Calculated properties

- Ti3Fe2Al (P4/mmm): SevenNet-0 (machine-learned potential) volume 14.1 Å³/atom
- Ta₂RuN₃(101̄0) surface (P6̄2m), 17.7-Å-thick slab: optB88-vdW (remark: doubtful: it includes the strain energy of another functional's geometry) surface energy 3.26 J/m2
- Ba₂Sr₄N₃H₃ (C2/m): TM (remark: doubtful: it includes the strain energy of another functional's geometry) energy of mixing from Ba2NH and Sr2NH in the P-3m1 structure 1.673 meV/atom
- ScPt₂Zn₃ (P6/mmm), neutral scandium vacancy (V_Sc), 36-atom cell, chemical potentials of the pure elements: HSE06 (remark: doubtful: it includes the strain energy of another functional's geometry) defect formation energy 4.25 eV
- Ta₂Mo₅(101̄1) surface (R3̄m), 3.8-Å-thick slab: r2SCAN mean distance to the nearest neighbour 2.498 Å, distance between the film's outermost nuclei 2.587 Å, shortest distance between two atoms 2.395 Å
- BaInGa₂Ge(100) surface (C2), 7.2-Å-thick slab: r2SCAN (remark: doubtful) density of states within about 0.2 eV of the Fermi level 0.295 states/eV per atom
- SrPbTeO₆ (P312), neutral oxygen vacancy (V_O), 27-atom cell, chemical potentials of the pure elements: PBEsol defect formation energy 2.40 eV
- Cd4S3Se (P-4m2): HSE06 computed widest gap near the Fermi level 1.867 eV, computed gap between filled and empty levels 1.867 eV
- Na2H6PtO6 (P-3): HISS+SOC computed smallest direct gap 5.590 eV
- C₁₄N₂H₆SeS (P1): r2SCAN+D3(BJ) (remark: doubtful) hole mass (harmonic mean over directions) 0.489 m_e
- Ti₃In, (001) film, t_film ≈ 10 Å, surface ∥ parent {10-10}_hex, Tl replacing the outermost In: HSE06 density of states within about 0.2 eV of the Fermi level 0.605 states/eV per atom
- chalcopyrite CGSe, nickel at the gallium position (Ni_Ga), substitution level 1/10: PBEsol (remark: doubtful: the moment doesn't fit the electron count, so bands are partly filled on this k-mesh) computed gap between filled and empty levels 0.000 eV